DFT results

Task: estimate the r2SCAN+rVV10 result for the (210) surface of orthorhombic NbNiAs (niobium nickel arsenide) (Pnma) (spin-paired calculation).
Answer: work function φ 4.48 eV

Task: estimate the r2SCAN result for rhombohedral ScAlO3 (scandium aluminum oxide) (R-3).
Answer: elastic shear modulus 106 GPa and elastic modulus 274 GPa
In the lab, ScAlO3 (perovskite, Pnma) shows a shear modulus of 140 GPa (isotropic aggregate).